DFT results

Within r2SCAN+SOC, CaLa$_{2}$CuAl$_{3}$Ge$_{2}$ (No. 38) is found to have a density of states within about 0.2 eV of the Fermi level of 0.429 states/eV per atom.
Within DFT (r2SCAN), Ca$_{2}$MgS$_{3}$ (No. 71) (remark: doubtful) is found to have a mean electron mass of 0.44 electron masses.
Ga$_{5}$PSb$_{4}$ (No. 160) was studied in DFT (r2SCAN), where its density of states within about 0.2 eV of the Fermi level equals 0.031 states/eV per atom.
Within r2SCAN+rVV10, KLiSO4 (F-43m) is found to have a calculated smallest direct gap of 5.325 eV.
Within PET-OMat-S (machine-learned potential), Hf$_{2}$GeSb$_{3}$ (No. 115) (remark: without LO-TO splitting) is found to have a top optical phonon of 185 cm⁻¹.
Sn$_{3}$Pb$_{2}$Si$_{3}$ (No. 156) (+1% equibiaxial strain in (10-10)) was studied in PET-MAD-S 1.6+D3(BJ) (machine-learned potential), where its lowest optical phonon at the zone centre (negative if imaginary) equals 31.47 cm⁻¹.
HfRhAu$_{2}$ (No. 123) was studied in PET-OMat-S (machine-learned potential), where its energy of formation equals -0.50 eV per atom.
Hg$_{2}$Zn$_{3}$SSe$_{4}$ (No. 160) (using the Cd$_{2}$Zn$_{3}$SSe$_{4}$ cell parameters) was studied in vdW-DF2 (remark: doubtful: the gap is so narrow that the bands may be crossed or inverted), where its calculated band gap equals 0.07 eV.
Na$_{2}$HgSiS$_{3}$Se (No. 8) was studied in DFT (PBEsol) (remark: without LO-TO splitting), where its top optical phonon equals 533 cm⁻¹.
Within hybrid DFT (HSE06), In$_{2}$Ga$_{5}$P$_{4}$As$_{3}$ (No. 8) is found to have a calculated smallest direct gap of 1.453 eV and a hole mass (harmonic mean over directions) of 0.198 m_e.
Within DFT (r2SCAN), ScZrCoZn (No. 99) (remark: without LO-TO splitting) is found to have a top optical phonon of 246 cm⁻¹.
KCdSbBrF$_{5}$ (No. 1) was studied in hybrid DFT (HSE06), where its calculated band gap equals 4.98 eV.